DFT results

Crystal & Method & Remark & Reaction energy (each species adsorbed separately) [eV] \\
\hline
reaction Ru(C2H5)Cp(CO)2* + O* → Ru(CH3CH)Cp(CO)2* + OH* on Ru(10-11) & r²SCAN+rVV10//rev-vdW-DF2 & this method puts whole depositions too far uphill & -0.82 \\
the reaction MoO3* → MoO2* + O* on Mo(110) & optB88-vdW//rev-vdW-DF2 & this method puts whole depositions too far uphill & -0.78 \\